formula & system & functional & remark & result \\
\hline
bare (001) surface of C54-TiSi$_2$ & C atom (bonded to H, N and C, and to Si of the surface) of intact adsorbed pyrrole, adsorbed at a surface density of 0.64 × 10¹⁴ per cm² & RPBE ΔSCF on r2SCAN+rVV10 geometries & not checked against measurements; the thin slab distorts; the surface is metastable, as it has a lower form & core-level C 1s binding-energy shift (relative to C bonded to H, N and C in gaseous pyrrole, after adding the adsorbate-free surface's work function) -1.83 eV \\
α-cristobalite SiO2(101) with 4.9 single silanols per nm² & C atom (in C2H4O; bonded to H, O and C, and to O of the surface) of reacted MeCHO (turned into C2H5O2 (with OH from the slab, on Si)), coverage 0.61 per nm² & HSE06 ΔSCF on r2SCAN+rVV10 geometries & not checked against measurements; other products may be lower & core-level C 1s binding-energy shift (relative to C bonded to H, O and C in gaseous MeCHO) -0.17 eV \\
O-precovered Ru(0001) (0.25 ML, hcp sites, 2×2) & C atom (bonded to H and 2 C, and to Ru of the surface; C-C 1.42 to 1.46 Å, C-surface Ru 2.36 Å) of intact adsorbed thiophene, adsorbed at a surface density of 0.99 × 10¹⁴ per cm² & RPBE ΔSCF on r2SCAN+rVV10 geometries & not checked against measurements; partly dissociated, with a bond stretched by over 18%; a bond of the surface opens & core-level C 1s binding-energy shift (relative to C bonded to H and 2 C in gaseous thiophene, after adding the adsorbate-free surface's work function) -0.89 eV \\
bare Si(100), with buckled dimers (p(2×2)) & C atom (in C2H6N; bonded to 3 H and N; one of 2 alike) of reacted Ta(NMe2)5 (split into C6H18N3Ta (on Si) and 2 × C2H6N (on Si)), coverage 0.85 per nm² & HSE06 ΔSCF on r2SCAN+rVV10 geometries & not checked against measurements; other products may be lower & core-level C 1s binding-energy shift (relative to C bonded to 3 H and N in gaseous Ta(NMe2)5) -0.52 eV \\
F-terminated m-HfO$_2$($\bar{1}$11) (18.3 F nm⁻²) & C atom (bonded to 3 H and Si; one of 3 alike) of intact adsorbed SiMe3(NMe2), adsorbed at a surface density of 0.76 × 10¹⁴ per cm² & HSE06 ΔSCF on r2SCAN+rVV10 geometries & not checked against measurements; the surface is metastable, as it has a lower form; a bond of the surface opens & core-level C 1s binding-energy shift (relative to C bonded to 3 H and Si in gaseous SiMe3(NMe2)) 1.65 eV \\
Ir(111), with a quarter layer of O in fcc hollows (2×2) & C atom (bonded to 3 H and Pt; 4.3 Å above the adsorbate-free surface's top heavy atom; one of 2 alike) of intact adsorbed Pt(MeCp)Me3, coverage 0.98 per nm² & RPBE ΔSCF on r2SCAN+rVV10 geometries & not checked against measurements; a charge-transfer final state, so the main line may lie higher & core-level C 1s binding-energy shift (relative to C bonded to 3 H and Pt in gaseous Pt(MeCp)Me3, after adding the adsorbate-free surface's work function) 0.30 eV \\
surface-hydroxylated m-ZrO$_2$($\bar{1}$11) (4.5 OH_br/nm²) & C atom (in C3H5O2; bonded to 2 O and C) of reacted EtCOOH (split into C3H5O2 (on Zr) and H (on O)), adsorbed at a surface density of 0.75 × 10¹⁴ per cm² & HSE06 ΔSCF on r2SCAN+rVV10 geometries & not checked against measurements; other products may be lower; less sure, as electrons probably drifted into a level that the hole pulls down & core-level C 1s binding-energy shift (relative to C bonded to 2 O and C in gaseous EtCOOH) -1.79 eV \\
(0001)-oriented β-Si$_3$N$_4$ with surface concentrations of 6.0 × 10¹⁴ NH$_2$/cm² and 6.0 × 10¹⁴ NH/cm² & C atom (in C2F3O2, which has no bond to the surface; bonded to 3 F and C) of reacted CF3COOH (split into C2F3O2 (with no bond to the surface) and H (on N)), adsorbed at a surface density of 0.67 × 10¹⁴ per cm² & PBEsol ΔSCF on r2SCAN+rVV10 geometries & not checked against measurements; other products may be lower & core-level C 1s binding-energy shift (relative to C bonded to 3 F and C in gaseous CF3COOH) -3.11 eV \\